Calculated properties

r2SCAN gives Hf4Ni2SbP in Pm an unscreened free-carrier plasma energy ħω_p of 2.87 eV, a smallest principal Drude plasma energy ħω_p of 1.73 eV, a lowest plasmon energy of 18.22 eV, a solar-weighted absorptance of an optically thick sample of 49 %, a visible light transmittance of a 10 nm film of 34 % and an energy width ΔE of the hyperbolic window of 0.00 eV.
r2SCAN predicts that CaIrAl5 in P4/mmm has an unscreened free-carrier plasma energy ħω_p of 4.52 eV, a smallest principal Drude plasma energy ħω_p of 3.87 eV, a lowest plasmon energy of 15.91 eV, a −Re(ε)/Im(ε) at a wavelength of 633 nm of 0.06, a solar-weighted absorptance of an optically thick sample of 41 % and a visible light transmittance of a 10 nm film of 21 %.
r2SCAN gives La2PdZn3Al4 in P-4m2 an unscreened free-carrier plasma energy ħω_p of 4.41 eV, a smallest principal Drude plasma energy ħω_p of 4.10 eV, a lowest plasmon energy of 13.03 eV, a −Re(ε)/Im(ε) at a wavelength of 633 nm of 0.12, a solar-weighted absorptance of an optically thick sample of 40 % and a visible light transmittance of a 10 nm film of 23 %.
r2SCAN predicts that ScZrAl2 in Pmmm has an unscreened free-carrier plasma energy ħω_p of 3.63 eV, a lowest plasmon energy of 15.26 eV, a solar-weighted absorptance of an optically thick sample of 44 %, a visible light transmittance of a 10 nm film of 26 %, an energy width ΔE of the hyperbolic window of 0.00 eV and a mean interband ε″ (800–2500 nm) of 32.